crystal & space group & system & experimental value & method & remark & result \\
\hline
In4GaB2Sb7 & Imm2 & - & - & r²SCAN & - & average volume per atom 29 Å³/atom \\
GaAl$_{5}$P$_{5}$Sb & P3m1, trigonal & - & - & DFT-LDA & - & N(E) within ~0.4 eV of E$_{F}$ 0.059 states/eV per atom \\
Cd2Pb4I11Br & Pm & - & - & vdW-DF-C09 & - & CBM effective mass 0.68 m_e \\
Ba$_{3}$SrTa$_{4}$Ir$_{4}$ & I4mm, tetragonal & - & - & r²SCAN & doubtful & c 15.92 Å \\
Pb$_{2}$ZrO$_{2}$Se$_{2}$ & I4/mmm, tetragonal & - & - & GGA-PBEsol & without LO-TO splitting & highest-frequency Γ mode without LO–TO splitting 401 cm⁻¹ \\
Al$_{2}$GeS & I$\bar{4}$2d, tetragonal & pressurized to 6 GPa & - & TASK & - & CBM effective mass 0.29 m_e \\
BaRh3Pb2 & P6/mmm & - & - & r²SCAN & - & N(E) within ~0.2 eV of E$_{F}$ 0.414 states/eV per atom \\
AuInS2 & Pna21 & - & - & HSE & - & theoretical minimum direct energy gap 2.778 eV; median optical transition energy 5.916 eV \\
C$_{8}$O$_{4}$Te$_{2}$ & Pca2$_{1}$, orthorhombic & - & - & rVV10 & - & CBM effective mass 1.92 m_e \\
PtNi$_{7}$ & P$\bar{6}$m2, hexagonal & - & - & MACE-MPA-0 (machine-learned potential) & without LO-TO splitting & highest-frequency Γ mode without LO–TO splitting 262 cm⁻¹ \\
RePtSe2Te2 & P-3m1 & - & - & rVV10 & - & theoretical bandgap 0.0 eV \\
AgCuBi & I4/mmm, tetragonal & - & - & PET-MAD-S 1.6 (machine-learned potential) & - & softest optical mode frequency at q = 0 (negative if unstable) 43.23 cm⁻¹ \\
MnZn & P4/mmm & spins up-up-down & Mn0.50Zn0.50 (alloy, β1, CsCl type, Pm-3m): ordered moment 3.4 μB (for Mn, canted, total Mn moment, neutron diffraction) & GGA-PBEsol & - & N(E) within ~0.4 eV of E$_{F}$ 1.006 states/eV per atom; spin polarization near the Fermi level -20.77 %; largest local magnetic moment (spin contribution) 2.971 μB; energy difference ΔE with respect to the FM-initialised solution 116.0 meV per Mn atom \\
Li$_{4}$Hf$_{2}$Se$_{5}$S & Pm, monoclinic & - & - & HSEsol & - & theoretical bandgap 1.6 eV \\
Sc3Pd2Al3Ga & P-6 & - & - & r²SCAN & - & N(E) within ~0.2 eV of E$_{F}$ 0.546 states/eV per atom \\
Hf$_{2}$ScN & P6$_{3}$/mmc, hexagonal & -3% (10$\bar{1}$0) biaxial strain & - & r²SCAN & - & average volume per atom 17 Å³/atom \\